DFT results

Task: estimate the DFT-PBEsol result for neutral antisite Cr on the Fe sublattice in L21 CrFe2Al (32 atoms per supercell, pure elements as reference).
Answer: E_f 0.24 eV

Task: estimate the DFT (LDA) result for a neutral S-on-Sn antisite (next to 5 S and 1 Se) in TiSn3S6Se2 (Cm) (24-atom cell, from the pure elements) (remark: doubtful: it includes the strain energy of another functional's geometry).
Answer: E_f 2.19 eV

Q: What does SevenNet-0 (machine-learned potential) give for the neutral Si vacancy (6-fold site) in Ge3Si3N8 (R-3m, #166) (28 atoms per supercell, pure elements as reference)?
A: The E_f is 10.34 eV.

Task: estimate the PET-OMat-S (machine-learned potential) result for neutral interstitial In in InAl2As3 (P3m1, #156) (54 atoms per supercell, pure elements as reference).
Answer: E_f 2.93 eV